CCSD(T)//ωB97X-D3(BJ) predicts that the gas-phase dissociative ionization e⁻ + SiMe2(SMe) → SiMe2 + SMe⁺ (rearranged) + 2 e⁻ (remark: not checked against measurements) has a 0 K thermochemical limit for the reaction of 10.54 eV.

ωB97M-V//ωB97X-D3(BJ) gives the gas-phase dissociative electron attachment e⁻ + PdCp2 → PdCp⁻ (rearranged) + Cp (remark: not checked against measurements; a ground state's spin is unsure) a 0 K thermochemical limit for the reaction of 1.11 eV.

B2GP-PLYP-D3(BJ)//ωB97X-D3(BJ) gives the gas-phase ion-pair formation e⁻ + Sc(NEtMe)2(OH) → Sc(NEtMe)2⁺ (rearranged) + OH⁻ + e⁻ (remark: not checked against measurements) a 0 K thermochemical limit for the reaction of 8.62 eV.

CCSD(T)//ωB97X-D3(BJ) predicts that the gas-phase dissociative ionization e⁻ + FeCl(CO)3 → FeCl(CO)2 + CO⁺ + 2 e⁻ (remark: not checked against measurements; some of this molecule's thresholds have a large triples correction; a ground state's spin is unsure) has a 0 K thermochemical limit for the reaction of 14.97 eV.

CCSD(T)//ωB97X-D3(BJ) predicts that the reaction WFCl4(g) + e⁻ → WFCl3⁺(g) + Cl⁻(g) + e⁻ (remark: not checked against measurements) has a 0 K thermochemical limit for the reaction of 7.71 eV.

ωB97M-V//ωB97X-D3(BJ) predicts that the gas-phase dissociative ionization e⁻ + Ti(tBu)(OMe)3 → Ti(tBu)(OMe)2 + OCH3⁺ (rearranged) + 2 e⁻ (remark: not checked against measurements) has a 0 K thermochemical limit for the reaction of 11.52 eV.

CCSD(T)//ωB97X-D3(BJ) predicts that the gas-phase dissociative ionization e⁻ + AlCl(NMe2) → AlCl + NMe2⁺ (rearranged) + 2 e⁻ (remark: not checked against measurements) has a 0 K thermochemical limit for the reaction of 7.66 eV.

B2GP-PLYP-D3(BJ)//ωB97X-D3(BJ) gives the gas-phase dissociative electron attachment e⁻ + Y(NH2)(OiPr)2 → Y(OiPr)2⁻ + NH2 (remark: not checked against measurements) a 0 K thermochemical limit for the reaction of 3.20 eV.

B2GP-PLYP-D3(BJ)//ωB97X-D3(BJ) gives the gas-phase ion-pair formation e⁻ + InCl2(hmds) → InCl2⁻ + hmds⁺ (rearranged) + e⁻ (hmds: bis(trimethylsilyl)amido) (remark: not checked against measurements) a 0 K thermochemical limit for the reaction of 5.68 eV.

PBE0-D3(BJ)//ωB97X-D3(BJ) gives the gas-phase dissociative electron attachment e⁻ + GaMe3(py) → GaMe3⁻ + pyridine (py: pyridine) (remark: not checked against measurements) a 0 K thermochemical limit for the reaction of 0.89 eV.

B2GP-PLYP-D3(BJ)//ωB97X-D3(BJ) gives the gas-phase dissociative ionization e⁻ + Pd(MeCp)(allyl) → Pd(MeCp) + allyl⁺ + 2 e⁻ (remark: not checked against measurements) a 0 K thermochemical limit for the reaction of 11.36 eV.

CCSD(T)//ωB97X-D3(BJ) predicts that the gas-phase dissociative ionization e⁻ + Ta(NtBu)Cl → Ta(NtBu) + Cl⁺ + 2 e⁻ (remark: not checked against measurements) has a 0 K thermochemical limit for the reaction of 17.32 eV.

ωB97M-V//ωB97X-D3(BJ) predicts that the gas-phase dissociative ionization e⁻ + SiF3(iPr-amd) → SiF3⁺ + iPr-amd + 2 e⁻ (iPr-amd: N,N'-diisopropylacetamidinato) (remark: not checked against measurements) has a 0 K thermochemical limit for the reaction of 13.87 eV.

CCSD(T)//ωB97X-D3(BJ) predicts that the gas-phase dissociative electron attachment e⁻ + SnH3(NHtBu) → SnH2(NHtBu)⁻ + H (remark: not checked against measurements) has a 0 K thermochemical limit for the reaction of 1.17 eV.

CCSD(T)//ωB97X-D3(BJ) gives the gas-phase EI fragmentation pathway MnCl(CO)3 + e⁻ → [MnCl(CO)2]⁺ + CO + 2e⁻ (remark: not checked against measurements; a large triples correction) a 0 K thermochemical limit for the reaction of 8.03 eV.

CCSD(T)//ωB97X-D3(BJ) gives the gas-phase dissociative electron attachment e⁻ + As(CF3)2 → As(CF3)⁻ + CF3 (remark: not checked against measurements) a 0 K thermochemical limit for the reaction of 0.68 eV.

CCSD(T)//ωB97X-D3(BJ) predicts that the gas-phase dissociative ionization e⁻ + PMe2Ph → PMe2⁺ + Ph + 2 e⁻ (remark: not checked against measurements) has a 0 K thermochemical limit for the reaction of 11.57 eV.

CCSD(T)//ωB97X-D3(BJ) predicts that the gas-phase dissociative electron attachment e⁻ + GeMe3(NSi2H6) → GeMe3 + NSi2H6⁻ (remark: not checked against measurements) has a 0 K thermochemical limit for the reaction of 1.28 eV.

r²SCAN-D4//ωB97X-D3(BJ) gives the gas-phase dissociative ionization e⁻ + ScCl2(NMe2) → ScCl2 + NMe2⁺ (rearranged) + 2 e⁻ (remark: not checked against measurements) a 0 K thermochemical limit for the reaction of 9.81 eV.

PBE0-D3(BJ)//ωB97X-D3(BJ) predicts that the gas-phase ion-pair formation e⁻ + Cu(acac)(C2Me2) → Cu(acac)⁻ + MeC≡CMe⁺ + e⁻ (C2Me2: 2-butyne, acac: acetylacetonato) (remark: not checked against measurements) has a 0 K thermochemical limit for the reaction of 10.39 eV.

B2GP-PLYP-D3(BJ)//ωB97X-D3(BJ) gives the gas-phase dissociative ionization e⁻ + Hf(OMe)4(SMe2) → Hf(OMe)4 + Me2S⁺ + 2 e⁻ (remark: not checked against measurements) a 0 K thermochemical limit for the reaction of 9.01 eV.

CCSD(T)//ωB97X-D3(BJ) predicts that the gas-phase ion-pair formation e⁻ + VCpF → VCp⁺ + F⁻ + e⁻ (remark: not checked against measurements) has a 0 K thermochemical limit for the reaction of 9.05 eV.

B2GP-PLYP-D3(BJ)//ωB97X-D3(BJ) gives the gas-phase dissociative electron attachment e⁻ + MgCp(tBu) → Mg(tBu) + Cp⁻ (remark: not checked against measurements) a 0 K thermochemical limit for the reaction of 1.73 eV.

PBE0-D3(BJ)//ωB97X-D3(BJ) predicts that the gas-phase dissociative ionization e⁻ + Mg(OH)(Me-amd) → Mg(Me-amd) + OH⁺ + 2 e⁻ (Me-amd: N,N'-dimethylacetamidinato) (remark: not checked against measurements) has a 0 K thermochemical limit for the reaction of 17.61 eV.

CCSD(T)//ωB97X-D3(BJ) predicts that the gas-phase dissociative ionization e⁻ + AlCl2(StBu) → AlCl(StBu) + Cl⁺ + 2 e⁻ (remark: not checked against measurements) has a 0 K thermochemical limit for the reaction of 17.91 eV.

B2GP-PLYP-D3(BJ)//ωB97X-D3(BJ) predicts that the gas-phase dissociative ionization e⁻ + Se(NEt2)(OH) → Se(OH)⁺ + NEt2 + 2 e⁻ (remark: not checked against measurements) has a 0 K thermochemical limit for the reaction of 11.32 eV.

CCSD(T)//ωB97X-D3(BJ) gives the gas-phase dissociative electron attachment e⁻ + ZnCl2(OMe2) → ZnCl(OMe2)⁻ (as loosely held pieces) + Cl (remark: not checked against measurements) a 0 K thermochemical limit for the reaction of 2.86 eV.

B2GP-PLYP-D3(BJ)//ωB97X-D3(BJ) gives dissociative electron attachment to gas-phase NbF5(THF) yielding F⁻ and NbF4(THF) (thf: tetrahydrofuran) (remark: not checked against measurements) a 0 K thermochemical limit for the reaction of 2.10 eV.

ωB97M-V//ωB97X-D3(BJ) predicts that the gas-phase dissociative ionization e⁻ + Cu(nacnac)(OH2) → Cu(OH2) + nacnac⁺ (rearranged) + 2 e⁻ (nacnac: N,N'-dimethyl-2,4-pentanediiminato) (remark: not checked against measurements) has a 0 K thermochemical limit for the reaction of 8.03 eV.

CCSD(T)//ωB97X-D3(BJ) gives the gas-phase dissociative electron attachment e⁻ + AlMe2(dmae) → AlMe2 + dmae⁻ (dmae: 2-dimethylaminoethoxo) (remark: not checked against measurements) a 0 K thermochemical limit for the reaction of 4.20 eV.

CCSD(T)//ωB97X-D3(BJ) predicts that the gas-phase dissociative ionization e⁻ + SnMe3(O2CH) → SnMe3⁺ + O2CH + 2 e⁻ (remark: not checked against measurements) has a 0 K thermochemical limit for the reaction of 10.81 eV.

CCSD(T)//ωB97X-D3(BJ) predicts that the HfF3(C2H4) + F⁻ channel of DEA to gaseous HfF4(C2H4) (remark: not checked against measurements) has a 0 K thermochemical limit for the reaction of 2.88 eV.